First-principles data

Q: What does r2SCAN+rVV10//rev-vdW-DF2 give for SiH3N(CH3)2* on Co/Si-terminated CoSi2(110) (remark: the same calculation in rev-vdW-DF2 missed its lab check on binding energies; an adsorbed state has a lower form, perhaps behind a barrier)?
A: The ΔG_ads (harmonic approximation, 200 °C, 10 Pa) is 0.31 eV, the ΔG_ads (harmonic approximation, 300 °C, 10 Pa) is 0.59 eV and the ΔG_ads (harmonic approximation, 400 °C, 10 Pa) is 0.86 eV.

Q: What does r²SCAN give for an O atom (bonded to 2 Ga and 2 Zn; 3.11 Å from the defect) at interstitial H (charge -1; as a hydroxyl; nearest metals Zn at 2.2 Å, Zn at 2.4 Å, Ga at 2.5 Å, Ga at 3.0 Å and Ga at 3.0 Å) in amorphous gallium zinc oxide with an atomic Ga:Zn ratio of 1:1 (remark: not checked against measurements; a learned potential made the glass; metals trap two of the electrons; includes a lasting rearrangement of the glass; without the cell's charged background, about 0.2 eV higher per unit of positive charge; with the core hole its sign may differ)?
A: The O 1s XPS binding energy shift (initial-state approximation) referenced to the mean of all O sites in the defect-free film is 0.14 eV and the defect-induced initial-state shift in the O 1s binding energy of the same atom is -0.22 eV.

Q: What does r2SCAN + Landauer transport give for a Σ19 (116)[1-10] symmetric tilt bicrystal of bcc W with B at the grain boundary (interstitial, 1.62 solute atoms per nm²) (remark: this method missed its lab check on pure metals' clean boundaries; the functionals differ widely on the added resistance; may not be converged)?
A: The Δγ_GB (specific resistance change from the clean GB) is -0.15 fΩ m², the RA product is 1.15 fΩ m², the R̄ is 50.2 % and the G/A (Landauer) is 0.4372 ×10¹⁵ S/m².

Task: estimate the r2SCAN+rVV10 result for a restructured form of adsorbate-free β-Si3N4(0001) with 1.3 nm⁻² substitution sites, each 2 N → 3 O (1.50 nm² cell) (remark: a rebuilt layer, which a real surface needn't reach).
Answer: shift of the vacuum level from the unmodified surface, relative to the potential deep in the slab 0.26 eV

Task: estimate the r2SCAN+rVV10 result for an isolated Co adatom on Cu(111) with 25% Pt in the top layer (remark: not checked against measurements; the added element's arrangement is assumed).
Answer: minimum activation energy for surface diffusion by hopping 0.180 eV

Q: What does HSE06 ΔSCF on r2SCAN+rVV10 geometries give for an Al atom (in C2H6Al; bonded to 2 C, and to 2 O of the surface) of the adsorbed product of the step O-H* + AlMe3 → O-AlMe2* + CH4 on GaAs(110) with coadsorbed OH and H, one on each first-layer Ga and As atom, respectively (coverage 0.74 per nm²) (remark: not checked against measurements; the surface is metastable, as it has a lower form; the product may have lower forms)?
A: The core-level shift (CLS) of Al 2p3/2 relative to aluminum coordinated to 3 C in the free AlMe3 molecule is -2.22 eV.

Q: What does r2SCAN+rVV10 give for the reaction La-O + HBr → La-Br + H-O of one molecule with one La-O bond in amorphous LaAlO3 (at one 2.43 Å bond picked as typical, with the attacked La bonded to 8 O, and the leaving O to 4 La at angles of 103°, 105° and 110° to the bond) (remark: a learned potential made the glass; other bonds change too; the molecule falls apart with no barrier; the attacked bond doesn't fully break; includes a lasting rearrangement of the glass)?
A: The zero-point vibrational energy correction to the reaction energy (isolated molecule and bare glass as reactants) is 0.18 eV.

Q: What does HISS + transition-state theory with a kT/h prefactor give for a Si dangling bond (backed by two Si and one Ge, a model of the Pb1 centre) near the interface of SiO2 on Si0.75Ge0.25(001) strained to Si (1.0 Å into the Si0.75Ge0.25 from interface 1, total charge 0, reaction: Si• + H2S → Si-SH + H) (remark: one path at one site in one model; the bonds that change differ from those named; an end point may not be fully relaxed; not checked against measurements)?
A: The log₁₀ of the forward reaction rate (s⁻¹) including zero-point energy at 125 °C is -5.7, the log₁₀ of the forward reaction rate (s⁻¹) including zero-point energy at 400 °C is 2.1, the log10 k_−1 (k_−1 in s⁻¹, reverse step, ZPE-corrected) at 125 °C is 10.5 and the log10 k_−1 (k_−1 in s⁻¹, reverse step, ZPE-corrected) at 400 °C is 11.7.

Q: What does HSE06 ΔSCF on r2SCAN+rVV10 geometries give for a surface O atom (bonded to H, and to C of the adsorbate; accepting an H bond from O, donating an H bond to O; 1.3 Å above the adsorbate-free surface's top heavy atom) beside reacted MeCHO (turned into C2H5O2 (with OH from the slab, on Ti)) on hydroxylated anatase TiO2(001) surface (4.7 terminal OH/nm²) (coverage 0.78 per nm²) (remark: the real surface's full reconstruction is left out; other products may be lower)?
A: The BE(O 1s) relative to E_vac of the surface prior to adsorption (single-line experimental calibration) is 538.03 eV and the E_B(O 1s) − E_B(substrate O 1s) is 2.27 eV.

Q: What does r2SCAN ΔSCF give for an In atom (neighbours O at 2.16, 2.18, 2.22, 2.24 and 2.37 Å; H at 1.77 Å; nearest metal Ga at 2.89 Å; 1.77 Å from the defect) at interstitial H (charge -1; as H on metal; nearest metals In at 1.8 Å, In at 2.7 Å, Zn at 2.8 Å, Zn at 2.9 Å and Zn at 3.5 Å) in amorphous 2:1:1 indium-gallium-zinc oxide (remark: not checked against measurements; a learned potential made the glass; usually not the lowest form at this charge; without the cell's charged background, about 0.2 eV higher per unit of positive charge)?
A: The ΔE_B(In 3d) with respect to the pristine-film In average is -0.13 eV.

Q: What does HSE06-D3(BJ)//r2SCAN+rVV10 give for the reaction GeH4(g) → GeH3* + H* (dissociative adsorption; GeH3 goes to the C atom and H to the Si atom) at two bonded surface atoms (bare Si and bare C) on otherwise H-covered 4H-SiC(11-20) (1.07 nm² cell) (remark: not checked against measurements)?
A: The binding energy of the reactant to the surface (negative if bound) is -0.54 eV, the reaction energy relative to the separated reactants is -2.77 eV and the ΔE_r (separated reactants → product) at the best site found is -3.29 eV.

Task: estimate the r2SCAN+rVV10//rev-vdW-DF2 result for an adlayer of dmap on Al/Cu-terminated η2-CuAl(001) (axes b < c < a) (1.48 nm² cell, dmap: 1-dimethylamino-2-propoxide) (remark: not checked against measurements).
Answer: average formation energy per adsorbate at a coverage of 0.7 nm⁻², relative to gas-phase CH4, H2O, NH3 and H2 2.68 eV, average formation energy per adsorbate at a coverage of 1.4 nm⁻², relative to gas-phase CH4, H2O, NH3 and H2 2.70 eV, average formation energy per adsorbate at a coverage of 2.0 nm⁻², relative to gas-phase CH4, H2O, NH3 and H2 2.77 eV, average formation energy per adsorbate at a coverage of 2.7 nm⁻², relative to gas-phase CH4, H2O, NH3 and H2 2.95 eV and average formation energy per adsorbate at a coverage of 4.1 nm⁻², relative to gas-phase CH4, H2O, NH3 and H2 3.56 eV

Task: estimate the LC-ωPBE-D3(BJ)/SMD//B3LYP-D4 result for the oxidative attack of peracetic acid on the Ge–Si bond of Ge(SiH3)(OH)F–SiH3 (a cluster mimicking SiGe) in aqueous medium (3 further explicit waters, etchant at 1 mol/L, multistep oxidation) (remark: this method missed its lab check; the change with temperature is unreliable; ωB97M-V's barriers for Ge and SiGe are far above those from measured etch rates).
Answer: log10(k_Eyring/s⁻¹) per bond at 80 °C with 1 mol/L etchant -1.0

Q: What does r²SCAN give for an H atom (of a hydroxyl; nearest O at 0.985 and 1.78 Å; its O has In at 2.22 Å (which has 6 O), In at 2.25 Å (6 O), In at 2.27 Å (6 O)) at interstitial H (charge +1; as a hydroxyl; nearest metals In at 2.4 Å, In at 2.7 Å, In at 2.8 Å, In at 2.9 Å and In at 3.7 Å) in amorphous In2O3 (a-In2O3) (remark: such values missed their lab check, which had only other elements; a learned potential made the glass)?
A: The ²H C_Q is 0.236 MHz and the asymmetry parameter η of the electric field gradient tensor is 0.01.

Q: What does r²SCAN give for O diffusion along the Σ7 (21-30)[0001] symmetric tilt grain boundary in hcp Ru (remark: this method missed its lab check)?
A: The activation energy Q for diffusion parallel to [0001], incl. any defect formation is 0.70 eV, the activation energy Q for diffusion parallel to [4-510], incl. any defect formation is 2.26 eV, the activation energy difference relative to bulk diffusion, along the easiest direction is -0.43 eV and the lowest grain-boundary diffusion activation energy relative to bulk, including the segregation energy is -2.48 eV.

Q: What does GGA-PBEsol give for Ru migration by the vacancy mechanism in Nb (Im-3m) (path: the lowest for long-range travel, on Nb's site, paired with a vacancy of Nb) (remark: a loosely converged saddle; an unconfirmed saddle)?
A: The E_m is 1.63 eV.